Calculated properties

HfNbSi2C4 (space group P3m1); GGA-PBEsol (remark: without LO-TO splitting); highest zone-center phonon frequency 803 cm-1
RbKAuAs (space group P21/m); optB88-vdW (remark: without LO-TO splitting); highest zone-center phonon frequency 200 cm-1
ordered Sn0.5Si0.5O2 (space group Pnc2); r2SCAN+D3(BJ)-ATM (remark: without LO-TO splitting); highest zone-center phonon frequency 840 cm-1
YRhInAl4 (space group P4/mmm); GGA-PBEsol (remark: without LO-TO splitting); highest zone-center phonon frequency 367 cm-1
ordered Mg0.25Cd0.25Hg0.5Te (space group P3m1); PET-OMAD-S+D3(BJ) (machine-learned potential) (remark: without LO-TO splitting); highest zone-center phonon frequency 265 cm-1
ScLiGaAl (space group Pmmm); SevenNet-l3i5 (machine-learned potential) (remark: doubtful: it relaxed to a cell whose proportions differ from the given one's by over 8%; without LO-TO splitting); highest zone-center phonon frequency 381 cm-1
ordered Ta2.5Nb0.5C2 (space group P4/m); HSE (remark: without LO-TO splitting); highest zone-center phonon frequency 578 cm-1
Sc3InN4 (space group I4/mmm), at 4.5 GPa; PET-OMat-S (machine-learned potential) (remark: without LO-TO splitting); highest zone-center phonon frequency 525 cm-1